Calculated properties

r2SCAN run on ordered ZnSe₀.₂₅S₀.₇₅ in R3m, No. 160 finished: atomic volume = 20 Å³ per atom
r2SCANh run on CuTaO₃ in R-3c, No. 167 finished: atomic volume = 11 Å³ per atom
r2SCANh run on MgSnAsP in Cc finished: atomic volume = 26 Å³ per atom
r2SCAN+rVV10 run on Nd₂BiSb in R-3m, No. 166 finished: atomic volume = 33 Å³ per atom
r2SCAN run on AlTi₃N₂ MAX phase finished: atomic volume = 12 Å³ per atom
r2SCAN run on CaZn₂ in Imma, No. 74 finished: atomic volume = 21 Å³ per atom
r2SCAN run on Heusler ScPd2Al in Fm-3m finished: atomic volume = 16 Å³ per atom
r2SCAN+rVV10 run on Zr₄TaN₄ in I4/m, No. 87 finished: atomic volume = 13 Å³ per atom
r2SCAN run on Sc2NbN3 in P-3m1 finished: atomic volume = 11 Å³ per atom
r2SCAN run on In₂Se₂S in I4₁md, No. 109 finished: atomic volume = 34 Å³ per atom
HSE06 run on Na2MgSi3O8 in P21 finished: atomic volume = 13 Å³ per atom
r2SCAN run on Ti2Mn in Fd-3m finished: atomic volume = 16 Å³ per atom